DFT results

## W_Al at the Σ5 (210)[001] STGB of CsCl-type RuAl, solute on the Al site 3.5 Å away from the interface plane, boundary area of 1.19 nm² per solute atom
r²SCAN results
remark: not checked against measurements
ΔE_seg from a substitutional site in bulk RuAl (negative = attractive): 0.27 eV